Computed values

When HgCs2Se (P4/mmm) (P4/mmm configuration, 67% heteroatomic pairs) is calculated with PBE (remark: doubtful: it includes the strain energy of another functional's geometry), the ΔE vs. Fm-3m order is 105.7 meV/atom. When zirconium diselenide (P21/c) is calculated with PBEsol, the avg. 1NN shell distance (Se site) is 2.725 Å. We ran GFN1-xTB (tight binding) on Ge3Si2C (P3m1) ((11-20) biaxial strain, ε_∥ = +2%, ε_⊥ = 0) and found that its DOS within ~0.2 eV of E_F is 0.143 states/eV per atom, its strain energy is 9.213 meV/atom and its mean in-plane stress σ_∥ (positive = tensile) is 3.651 GPa. We ran MS2 on LuYLa2O6 (Pm) (remark: doubtful: it includes the strain energy of another functional's geometry) and found that its E_form is -3.6 eV per atom. We ran LDA on ScGa4BN6 (P3m1) and found that its m_h* (harmonic average over directions) is 0.707 m₀. We ran PBE on TiSO5 (Pnma) and found that its calculated energy band gap is 2.2 eV. We ran MACE-MPA-0 (machine-learned potential) on IrTiO4 (Cmmm) (uniaxially strained by +1.5% along [001]) and found that its strain energy is 1.847 meV/atom and its axial stress under uniaxial loading (tensile positive) is 3.603 GPa. We ran LDA on ordered Ga0.5Al0.5Sb (R3m) and found that its bulk modulus B is 56 GPa. When lautite (CuAsS) (Pnma) (-1% biaxial strain in the (001) plane) is calculated with LDA, the DOS within ~0.4 eV of E_F is 0.101 states/eV per atom, the strain energy is 1.232 meV/atom and the mean in-plane stress σ_∥ (positive = tensile) is -1.044 GPa. We ran PBEsol on Ti2SO (Imm2) (uniaxially strained by +2% along [100]) and found that its V/N is 12 Å³/atom. When TiNbS4 (P-6m2) is calculated with LDA, the DOS within ~0.2 eV of E_F is 0.551 states/eV per atom. We ran B3PW91 on zinc-blende GaSb (F-43m) and found that its calculated energy band gap is 0.7 eV. When it is measured, the band gap is 0.73 eV (zinc blende, 300 K, direct). When chromium nitride (P-6m2) is calculated with WC, the DOS within ~0.2 eV of E_F is 0.657 states/eV per atom and the average electron speed at the Fermi level is 3.526 10⁵ m/s. When Sn3Si4C3Ge4 (R3m) (4 GPa) is calculated with rVV10, the V/N is 18 Å³/atom. We ran LDA on ordered Sc0.6In0.4N (Immm) (20 GPa) and found that its cell parameter a is 3.109 Å, its unit-cell parameter b is 4.396 Å, its c lattice constant is 15.43 Å, its crystallographic density D_x is 6.844 g/cm³, its avg. NN distance r_NN is 2.162 Å and its distance from nitrogen to the closest atom in its first coordination shell is 2.120 Å. We ran LDA on GeSnSSe (R3m) (biaxially strained by +2% in the (0001) plane) (remark: doubtful: the gap is so narrow that the bands may be crossed or inverted) and found that its calculated energy band gap is 0.1 eV.